## FeRh6Pt (P4/mmm, #123), Au_Fe center, sublattice concentration 1/4
MS-PBEl results
remark: doubtful: it includes the strain energy of another functional's geometry
substitution energy: 0.90 eV

## CdZn5S2Se4 (P3m1, #156), P_Se center (site 1 of 4), sublattice concentration 1/12
PET-OMAD-S (machine-learned potential) results
substitution energy: 1.65 eV

## 4Ha-tantalum diselenide, Sb_Se center (site 3 of 4), sublattice concentration 1/24
PET-OMAD-S (machine-learned potential) results
remark: doubtful: it includes the strain energy of another functional's geometry
substitution energy: 1.90 eV

## SrLa2Sn2 (P4/mbm), Sb substituting for Sn, 1 in 12
MACE-MPA-0 (machine-learned potential) results
substitution energy: -0.74 eV